Computed values

Calculations on a substitutional Ru impurity at the Zr site in m-zirconium oxide (spin magnetic moments of 2 and 3 μB in charge states +2 and +1, respectively) with HSE06 + one-dimensional multiphonon theory (remark: the spin is unsure; a lower electronic state was found; the host also self-traps holes; such values missed their lab check badly, and real capture can be far faster) yield a hole capture cross section by direct multiphonon emission at 300 K for the defect in charge state +1 of 8.2e-20 cm², a hole capture cross section by direct multiphonon emission at 150 K for the defect in charge state +1 of 1.5e-21 cm², a hole capture cross section by direct multiphonon emission at 450 K for the defect in charge state +1 of 5.1e-19 cm², a hole trapping coefficient at 300 K via direct multiphonon emission, trap charge state +1 prior to capture of 5.2e-13 cm³/s and an apparent activation energy E_σ for hole capture at charge +1, from the cross-section near 300 K of 0.13 eV. With r²SCAN+rVV10, we obtain for Pd cluster with 2 atoms on H-covered Si(111), at one H per top Si atom (most stable structure found, including reactions with the surface) (remark: this method missed its lab check; it reacts with the surface, and a lower structure may well be missing) an energy released per atom when isolated adatoms aggregate into the cluster (positive if exothermic) of 0.07 eV and an E_bind per atom, free-atom reference (positive = stable) of 3.60 eV. With r²SCAN, we obtain for ruthenium at the Σ5 (210)[001] symmetric tilt grain boundary in bcc molybdenum (ground-state solute position, one solute per 0.89 nm² of boundary) a closest Ru-Mo separation at the solute atom of 2.51 Å, a Bader charge on the Ru solute atom of -0.88 e and an atomic volume of the Ru solute (Voronoi) of 15.2 Å^3. With GGA-PBEsol, we obtain for the type-B ledge (close-packed, with a triangular microfacet as its riser) on the (111)-oriented surface of cubic Cu (copper) (#225) (unreconstructed monolayer-high step modeled by a (775) vicinal slab with 13.8 Å terraces, at the Cu site having 11 neighbors within a radius of 3.03 Å) a z − z_bulk (z along the outward normal of the vicinal surface) of 0.03 Å, an average relative bond-length change Δd/d_bulk of 0.0 % and an occupied d-band center relative to the Fermi level of -2.81 eV. Calculations on an O atom (bonded to 3 Hf at 2.02 to 2.29 Å; 2.1 Å from the defect's centre; 5.6 Å into the amorphous HfO2 from the interface) at an O vacancy (charge +2; 5.8 Å into the amorphous HfO2 from the interface) in a stack of amorphous HfO2 film on amorphous InGa3Zn2O8 with HSE (remark: one small model of the interface) yield an oxygen partial atomic charge (IAO scheme, ground state) of -0.79 e. With r²SCAN+rVV10, we obtain for HCOOH adsorbed on α-cristobalite SiO2(101) with 2.4 OSiMe3 and 2.4 OH per nm² (coverage 0.61 per nm², intact) (remark: distant slab atoms move, so it may depend on the cell's size; one of several forms of this termination; at best metastable, as a reacted form is lower in r2SCAN+rVV10) a surface deformation energy of 0.17 eV, an adsorbate deformation energy of 0.04 eV, an E_int between the deformed adsorbate and surface of -0.99 eV, a nonlocal dispersion contribution to the adsorption energy of -0.24 eV, a ΔZPE of adsorption of 0.04 eV and a highest harmonic wavenumber of the adsorbate of 3172 cm-1. With optB88-vdW//r²SCAN+rVV10, we obtain for a full inhibitor layer of chlorotrimethylsilane (bound by SiMe3Cl + H* → SiC3H9* + HCl) on amorphous Al2O3 with 7.2 OH per nm² (1.11 nm² cell, 2.7 molecules per nm²) (remark: r2SCAN+rVV10 missed its lab check on layers' densities and losses; one patch of a glass that a learned potential made; the slab has a lower form) a mean reaction energy per molecule of -0.49 eV and a ΔE_rxn for re-adsorbing the most weakly bound molecule of -0.46 eV. Calculations on one Bi atom on a free-standing 1H-MoTe2 monolayer with a top-bottom Te vacancy pair at the closest possible separation with rev-vdW-DF2 on r²SCAN+rVV10 geometries (remark: not checked against measurements; leaving the opening costs more) yield a trans-sheet penetration energy barrier measured from the as-landed position of 0.78 eV. With r²SCAN, we obtain for an O atom (bonded to 1 In, 1 Ga and 2 Zn; 3.47 Å from the defect) at interstitial H (charge +1; as a hydroxyl; nearest metals Zn at 2.5 Å, In at 2.6 Å, Ga at 2.7 Å, In at 2.8 Å and Zn at 2.9 Å) in amorphous multicomponent oxide with In, Ga and Zn cations in a mole ratio of 1:1:4 (remark: such values missed their lab check; a learned potential made the glass) a ¹⁷O NMR quadrupolar coupling parameter C_Q of 3.30 MHz and a quadrupolar asymmetry parameter η_Q of 0.67. With LDA, we obtain for monoclinic Hf0.5Zr0.5O2 (P21/c) alloyed with Ga and Ta at 6.25% and 6.25% of the metal sites, respectively (stress-free, Hf14Zr14Ga2Ta2O64 SQS supercell, one configuration) (remark: not checked against measurements) a theoretical band gap (counting any defect levels) of 3.47 eV. Calculations on substitutional Hf at the Ni site 0.2 Å below the Al/Ni-terminated NiAl(110) surface with RPBE on rescaled rev-vdW-DF2 geometries (remark: the same calculation in rev-vdW-DF2 missed its lab check on pure metals; run without spin, though it may be magnetic) yield a Hf-for-Ni substitutional energy E_subst (reference states: pure solid Hf, pure ferromagnetic solid Ni) of 1.26 eV and an E_seg (vs. equivalent site 4.2 Å deep, negative when this site is preferred) of -1.08 eV. Calculations on an O atom (bonded to 3 In; 3.48 Å from the defect) at interstitial H (charge +1; as a hydroxyl; nearest metals Zn at 2.4 Å, Zn at 2.4 Å, In at 2.5 Å, Zn at 2.8 Å and In at 2.9 Å) in amorphous multicomponent oxide with In, Ga and Zn cations in a mole ratio of 5:1:6 with HSE06 on r²SCAN geometries (remark: such values missed their lab check; a learned potential made the glass) yield a ¹⁷O NMR quadrupolar coupling parameter C_Q of 3.32 MHz. With HSE, we obtain for an O vacancy with added F near the interface of amorphous Al2O3 on β-Ga2O3(-201) (a-Al2O3 side of interface 1, d = 1.1 Å) (remark: one site in one model; not checked against measurements) a binding energy E_b referenced to an isolated F atom, positive for a bound state, with the defect charge unchanged at +1 of 7.17 eV and a binding energy (positive if bound) relative to a free F atom (Fermi level at the CBM of β-Ga2O3) of 6.29 eV. Calculations on a shorted capacitor of wurtzite AlN (0001) between Mo(110) electrodes (6 cation planes thick, bcc Mo strained to fit the film, abrupt single-domain model) with PBEsol with a finer k-mesh on r²SCAN+rVV10 geometries (remark: the same calculation in HSE06 missed its lab check; the film is so thin that its interfaces distort its middle) yield an electron Schottky barrier height with polarization pointing away from the interface of 1.90 eV, an n-type SBH (polarization into the interface) of 2.48 eV, a hole injection barrier at the electrode from which the polarization points away of 2.34 eV and a Schottky barrier for holes Φ_Bp (P toward the contact) of 1.77 eV. Calculations on an F atom (in F2S; bonded to S; one of 2 alike) of reacted SF6 (split into F2S (on Ta) and 4 × F (on Ta)) on bare cubic TaN(100), distorted (coverage 0.65 per nm²) with r²SCAN+rVV10 (remark: the thin slab distorts; the surface is metastable, as it has a lower form; other products may be lower) yield a r(F-S) of 1.59 Å and a z − z(top heavy atom of the adsorbate-free surface) of 2.5 Å. Calculations on an O atom (bonded to 3 Ga; 3.47 Å from the defect) at interstitial H (charge -1; as a hydroxyl; nearest metals Ga at 2.6 Å, Ga at 2.6 Å, Ga at 2.8 Å, Ga at 2.8 Å and Ga at 2.9 Å) in amorphous Ga2O3 with r²SCAN (remark: such values missed their lab check; a learned potential made the glass; metals trap two of the electrons, and in HSE06 such forms are almost never as stable as charge +1) yield a ¹⁷O NMR quadrupolar coupling parameter C_Q of 5.76 MHz and a quadrupolar asymmetry parameter η_Q of 0.39. Calculations on H interstitial in amorphous InGaZnO4 (sample #3, 168 atoms) with HSE06 (relaxed in HSE06) (remark: a learned potential made the glass; not checked against measurements; the RPA puts such levels lower in energy) yield a charge transition level ε(+1/-1) below the CBM using the lowest-energy site of each charge state (-1 state restricted to the hydride) of -0.89 eV and a (+1/-1) charge transition level below the conduction band minimum, between the most stable site of each charge state of -0.48 eV. With GGA-PBEsol, we obtain for Pt_3/ML-WS2 (ML = monolayer) (lowest-energy structure found, unreacted with the surface) (remark: the same calculation in r2SCAN+rVV10 missed its lab check) an energy released per atom when isolated adatoms aggregate into the cluster (positive if exothermic) of 0.56 eV, an energy cost of splitting off one atom as an isolated adatom of 1.36 eV and a per-atom energy with the bulk metal as zero of 2.53 eV. With rev-vdW-DF2, we obtain for atomic O adsorbed on bare Ru(10-10) (coverage 1.09 per nm²) a closest bonding distance of adsorbate O to surface Ru of 2.02 Å. Calculations on a substitutional W impurity at the Nb site in trigonal LN with r²SCAN (remark: the spin is unsure; this charge state isn't settled) yield a local magnetic moment on the W atom in charge state -1, within its PAW sphere of 0.80 μ_B. With LAK + a Boltzmann-Landauer line model, we obtain for a polycrystalline C54 TiSi2 interconnect line with a 0.5 nm nonconducting liner (trench twice as deep as wide, 295 K, diffuse walls, grains as long as the conductor is wide) (remark: not checked against measurements; some of the line model's inputs missed their lab checks) a per-length wire resistance in a 8 nm wide trench of 4780 Ω/μm, a per-length wire resistance in a 10 nm wide trench of 2430 Ω/μm, a per-length wire resistance in a 15 nm wide trench of 753 Ω/μm, a per-length wire resistance in a 20 nm wide trench of 341 Ω/μm and a per-length wire resistance in a 50 nm wide trench of 33.1 Ω/μm. With r²SCAN-D4//ωB97X-D3(BJ), we obtain for the gas-phase dissociation SnH3(NMe2) → SnH3 + NMe2 (remark: not checked against measurements) a 0 K bond dissociation energy of 2.26 eV. With ωB97M-V//ωB97X-D3(BJ), we obtain for the gas-phase dissociation tBuSH⁺ → StBu⁺ (rearranged) + H (parent molecule: tert-butanethiol) (remark: not checked against measurements) a dissociation energy at 0 K of 1.12 eV. Calculations on the elementary step TaI* + H* → Ta* + HI* on Al3Ta(110) with Al termination with harmonic transition-state theory on rev-vdW-DF2 (remark: this method missed its lab check on barriers) yield a lg(k_rev/s⁻¹) at 300 °C, site-normalised, unit coverages of 12.7.